DFT results

We ran LDA on polar orthorhombic ZrO₂ (space group 29) with cation-site La at 6.25% and compensating O vacancies on 1.56% of the O sublattice (epitaxially strained to the (111) plane of the polar phase at +3% biaxial strain, in its own lowest-energy orientation, single Zr₃₀La₂O₆₃ SQS) (remark: not checked against measurements) and found that its smallest of the three pseudocubic lattice parameters is 5.103 angstrom, its median of the three pseudocubic lattice parameters is 5.162 angstrom and its max(a_pc, b_pc, c_pc) is 5.230 angstrom.